Be2Mg3Se2Te3 (space group R3m, no. 160) (-2% isotropic strain within the (0001) plane) was studied in PET-OMat-S (machine-learned potential), where its strain-induced change in total energy equals 5.455 meV/atom and its ⟨σ∥⟩ (tension positive) equals -1.696 GPa. Ti3VC2P2 (space group P-3m1) was studied in TM (remark: doubtful: it includes the strain energy of another functional's geometry), where its ΔE relative to the P3m1 configuration equals -0.236 meV/atom.